RhIn2 [I4/mcm] by r²SCAN (remark: doubtful) → volume 21.1 Å³/atom
InAl3Bi4 [Cm] by GAM → volume 37.1 Å³/atom